Simulation summary

S diffusion along the Σ11 (113)[11̄0] symmetric tilt grain boundary in fcc Ir was studied in r2SCAN (remark: this method missed its lab check), where its energy penalty for substitutional occupancy by S relative to its most stable state there equals 0.00 eV, its relative energy of the substitutional S–vacancy pair on Ir sites, referenced to the most stable S state there equals 0.50 eV and its energy of interstitial or interstitialcy S above the most favourable S configuration there equals 1.41 eV. S diffusion along the Σ5 (310)[001] symmetric tilt grain boundary in fcc Rh was studied in RPBE (remark: the same calculation in r2SCAN missed its lab check), where its energy penalty for substitutional occupancy by S relative to its most stable state there equals 0.40 eV, its relative energy of the substitutional S–vacancy pair on Rh sites, referenced to the most stable S state there equals 0.92 eV and its energy of interstitial or interstitialcy S above the most favourable S configuration there equals 0.00 eV. S diffusion along the Σ9 (114)[11̄0] STGB in fcc Cu was studied in r2SCAN (remark: this method missed its lab check), where its energy penalty for substitutional occupancy by S relative to its most stable state there equals 0.00 eV, its relative energy of the substitutional S–vacancy pair on Cu sites, referenced to the most stable S state there equals 0.49 eV and its energy of interstitial or interstitialcy S above the most favourable S configuration there equals 0.87 eV. Within PBEsol, interface diffusion of S along the Rh(111)‖3C-SiC(111) coincidence interface (Si-terminated 3C-SiC) (matched at 4:3 surface cells, rotated by 30°, SiC strained by 0.7% and 0.7%) (remark: the same calculation in r2SCAN missed its lab check; an idealized interface) is found to have an energy penalty for substitutional occupancy by S relative to its most stable state there of 0.00 eV, a relative energy of the substitutional S–vacancy pair on Rh sites, referenced to the most stable S state there of 1.08 eV and an energy of interstitial or interstitialcy S above the most favourable S configuration there of 0.78 eV. Within RPBE, diffusion of S along the Rh(111)–TaN(0001) coincidence boundary, with Ta-terminated WC-type TaN (matched at 16:13 surface cells, rotated by 13.9°, TaN strained by 1.5% and 1.5%) (remark: the same calculation in r2SCAN missed its lab check; an idealized interface) is found to have an energy penalty for substitutional occupancy by S relative to its most stable state there of 0.00 eV.